At the DFT (r2SCAN) level, an O atom (bonded to 4 In; 3.28 Å from the defect) at an O vacancy holding one H (charge +1; as H on metal; the missing O was bonded to 2 In, 1 Ga and 1 Zn; nearest metals Ga at 1.7 Å, Zn at 2.0 Å, In at 2.6 Å, In at 2.9 Å and Ga at 3.2 Å) in amorphous InGaZnO4 of low density (5.53 g/cm³) (remark: such values missed their lab check; a learned potential made the glass) shows a NQCC C_Q for ¹⁷O of 2.71 MHz and an EFG asymmetry parameter η of 0.51.